Computed values

r2SCAN on HSE06 geometries run on ferroelectric orthorhombic hafnium dioxide, C–Ta defect pair (C(O)–Ta(Hf)), charge 0, spin 1/2, on the O site with 3 Hf at a mean 2.10 Å, about C1 symmetry, nucleus: O with 3 Hf at 2.04 to 2.14 Å, 2.73 Å from the atom with the most spin (remark: this charge is never the stable one; the electron may be partly the host's own; in a test radical the isotropic part was over 25% off the all-electron value) finished: isotropic hyperfine parameter a for ¹⁷O = -18.7 MHz, axial component of the ¹⁷O hyperfine tensor, (A∥ − A_iso)/2 = -6.36 MHz
DD-PBE0 on HSE06 geometries run on baddeleyite (zirconium oxide), Os at the Zr position (Os(Zr)), charge +2, spin 1, about C1 symmetry, nucleus: O with 1 Os at 2.01 Å and 3 Zr at 2.21 to 2.35 Å, 2.01 Å from the atom with the most spin finished: isotropic hyperfine parameter a for ¹⁷O = -3.26 MHz, axial component of the ¹⁷O hyperfine tensor, (A∥ − A_iso)/2 = -4.35 MHz, ¹⁷O CQ = -5.80 MHz, atomic spin population (Voronoi partitioning) = 0.071 electrons
HSE06 run on alpha-aluminium oxide, Hg at the Al position (Hg(Al)), charge 0, spin 1/2, about C1 symmetry, nucleus: O with 4 Al at 1.84 to 2.00 Å, 6.01 Å from the atom with the most spin finished: isotropic hyperfine parameter a for ¹⁷O = -6.65 MHz, axial component of the ¹⁷O hyperfine tensor, (A∥ − A_iso)/2 = -3.74 MHz, ¹⁷O CQ = 2.16 MHz, η = 0.75, atomic spin population (Voronoi partitioning) = 0.021 electrons, PAW-sphere s spin population of the atom = 0.001 electrons